1. Pm-3m BaNbO3(100) on P-62m TaN(11-20): r2SCAN+rVV10 shortest interatomic distance across the interface 2.02 Å
2. Pnma Ni2Ge(001) grown on P63mc ZnO(11-20): r2SCAN+rVV10 shortest interatomic distance across the interface 1.94 Å, interface dipole potential -0.0111 eV
3. Pm-3m HoMg(110) grown on F-43m SiGe(110): r2SCAN+rVV10 shortest interatomic distance across the interface 2.74 Å, interface dipole potential -1.14 eV
4. Pnnm CuSe2(010) grown on R-3c InF3(01-12): r2SCAN+rVV10 shortest interatomic distance across the interface 1.97 Å, interface dipole potential -0.222 eV
5. I4/mmm Gd2BiO2(001) grown on Pnma GdScO3(001): r2SCAN+rVV10 shortest interatomic distance across the interface 2.31 Å, interface dipole potential 1.59 eV
6. Pnma Cr3C2(100) grown on P63/mmc MoSe2(0001): r2SCAN+rVV10 shortest interatomic distance across the interface 2.31 Å, interface dipole potential -0.130 eV
7. P63/mmc WS2(0001) grown on P63mc GaN(0001)A: r2SCAN+rVV10 shortest interatomic distance across the interface 1.61 Å
8. Ibam Ba2ZnAs2(110) grown on Fd-3m Si(111): r2SCAN+rVV10 shortest interatomic distance across the interface 2.43 Å